Computed values

Formula & System & Functional & Remark & Result \\
\hline
clean Si(001)-(2×1) apart from the reaction site & reaction GeH2* → Ge* + H2(g) (elimination from an adsorbed fragment; the group's H leaves with one of its own H atoms) bridging neighbouring atoms of two dimers in one row (Si and Si), 2.36 nm² slab cell & r²SCAN+rVV10 & a state with two lone dangling bonds may have a lower, spin-polarized form & zero-point energy correction to the reaction energy to the separated products -0.13 eV \\
bare silicon (001) wafer surface, 2×1 reconstructed & reaction GeCl2(g) → GeCl2* (addition to dangling bonds; the Ge atom bridges the two sites) at neighbouring atoms of two dimers in one row (bare Ge and bare Ge), 2.36 nm² slab cell & r²SCAN+rVV10 & a state with two lone dangling bonds may have a lower, spin-polarized form & ΔZPE of reaction (separated reactants → product) 0.05 eV \\
fluorinated α-Al2O3(0001), with 15.3 F per nm² & ligand transfer F* + AlCl3 → Cl* + AlFCl2, which hands Cl to a top Al atom (originally bonded to 3 O and 3 F), 1.37 nm² cell & r²SCAN+rVV10 & a surface atom is also pulled from its site; the product has a lower form & ZPE(separated products) − ZPE(separated reactants) -0.02 eV \\
hydroxylated monoclinic HfO2(001), with 7.6 bridging OH per nm² & reaction O-H* + WF6 → O-WF5* + HF (first ligand exchange), 1.06 nm² cell & r²SCAN+rVV10 & other bonds change too & ΔE_ZPE of reaction, separated products minus separated reactants -0.05 eV \\
bare Mo(110) facet & reaction Cl* + SiH3* → SiH3Cl (ligand's removal by a reducing agent's fragment; following SiH3Cl → SiH3* + Cl*; the grafted Si is bonded to three Mo of the surface), 1.12 nm² slab cell & r²SCAN+rVV10 & - & zero-point energy correction to the reaction energy to the separated products 0.06 eV \\
otherwise H-covered 4H-SiC(0001) with bilayer steps & reaction SiHCl(g) → SiHCl* (addition to dangling bonds; the Si atom bridges the two sites) at an atom of a step's edge and the lower terrace's nearest (bare C and bare Si), 2.62 nm² cell & r²SCAN+rVV10 & - & ΔZPE of reaction (separated reactants → product) 0.14 eV \\